{"compound": "WNi3Mg2", "space_group": "P4/mmm", "method": "LDA", "remark": "without LO-TO splitting", "highest-frequency Γ mode without LO–TO splitting [cm⁻¹]": 302}
{"compound": "mercury tungstate (HgWO4)", "space_group": "I4_1/a", "method": "N12", "calculated Eg (direct) [eV]": 2.151}